First-principles data

Q: What does TASK give for K2O4RbRe (I-4, tetragonal) (pressure: 15 GPa)?
A: The calculated direct gap Eg,dir is 3.069 eV.